DFT (PBEsol) gives trigonal Si<sub>3</sub>GeSn<sub>2</sub> (space group P3m1) an average volume per atom of 24.8 Å^3/atom. DFT (r2SCAN) predicts that Rb3CsAg2Bi2 (space group Pm) has an average volume per atom of 41.0 Å^3/atom.